[r²SCAN+D3(BJ)] ordered W0.4Mo0.6S1.2Se0.8 in Cm: formation energy from the elements = -0.91 eV per atom
[r²SCAN+SOC] Ti3Mo2Pt in P4/mmm (remark: doubtful: it includes the strain energy of another functional's geometry): formation energy from the elements = -0.44 eV per atom
[r²SCAN+D3(BJ)] MgPbBr4 in P2/m, sheet, 1 layer: formation energy from the elements = -1.48 eV per atom
[PET-MAD-S 1.6 (machine-learned potential)] Ta2Nb2Ru in I4/mmm: formation energy from the elements = -0.19 eV per atom
[MACE-MPA-0+D3(BJ) (machine-learned potential)] ZrSnS4 in P21/m: formation energy from the elements = -1.07 eV per atom
[PET-MAD-S 1.6 (machine-learned potential)] ordered Ta0.5Nb2.5S4 in Pm: formation energy from the elements = -1.32 eV per atom
[r²SCAN+SOC] TiTa2NbC4 in I-4m2 (remark: doubtful: it includes the strain energy of another functional's geometry): formation energy from the elements = -0.85 eV per atom
[optB88-vdW] Cs2CdAsH in P21/m (remark: doubtful: it includes the strain energy of another functional's geometry): formation energy from the elements = -0.51 eV per atom